Calculated properties

With GGA-PBEsol, we obtain for a (100) slab of TiVO<sub>4</sub> (I-4m2) (3.7 Å film) a work function of 4.73 eV.
Calculations on PbMnCl<sub>2</sub>I<sub>2</sub> (P2/m) with PBE+D3(BJ) yield a lowest zone-center optical phonon frequency (negative if imaginary) of 38.67 cm⁻¹.
With PW91, we obtain for a (0001) slab of hexagonal NbSi<sub>2</sub> (6.6 Å film) (remark: doubtful: it includes the strain energy of another functional's geometry) a surface energy γ of 2.16 J/m^2.
With revTPSS, we obtain for an ultrathin sheet of 1T-SnSSe (1 layer) (remark: doubtful: it includes the strain energy of another functional's geometry) a formation energy from the elements of -0.43 eV per atom.
Calculations on SnGe<sub>2</sub>SeTe<sub>2</sub> (P3m1) with PET-OMAD-S (machine-learned potential) yield a single-crystal elastic constant C11 of 76.73 GPa, a single-crystal elastic constant C12 of 21.45 GPa, a single-crystal elastic constant C13 of 28.57 GPa, a single-crystal elastic constant C33 of 41.17 GPa and a single-crystal elastic constant C44 of -37.74 GPa.
With PBE+U, we obtain for a Ta-on-Mo substitution in WMoO<sub>6</sub> (P4mm) (1 in 4) (remark: doubtful) a total spin moment per cell of 0.081 μ_B and a maximum site-projected spin moment of 0.006 μ_B.
Calculations on a (100) slab of GaAlN<sub>2</sub> (Pmn2<sub>1</sub>) (9.5 Å film) with GGA-PBE yield an ionization energy of 5.85 eV.
With GGA-PBEsol, we obtain for a (010) slab of NbV (Cmmm) (4.6 Å film) a work function of 4.04 eV.
With GGA-PBEsol, we obtain for a (010) slab of Pb<sub>3</sub>S<sub>2</sub>Se (Immm) (9.0 Å film) a surface energy γ of 0.29 J/m^2.
With r²SCAN, we obtain for a Ga-on-Cd substitution in wurtzite CdTe (P6<sub>3</sub>mc) (5.56% Ga) (remark: doubtful) a total spin moment per cell of 0.499 μ_B and a maximum site-projected spin moment of 0.122 μ_B.
Calculations on a (001) slab of tetragonal MoSi<sub>2</sub> (15.6 Å film) with GGA-PBE yield a work function of 4.51 eV. When MoSi2 (I4/mmm) is measured, the work function is 4.73 eV.
With GGA-PBE, we obtain for a (100) slab of In<sub>3</sub>Ga<sub>2</sub>As<sub>5</sub> (I-4m2) (8.5 Å film) an electron affinity of 4.06 eV.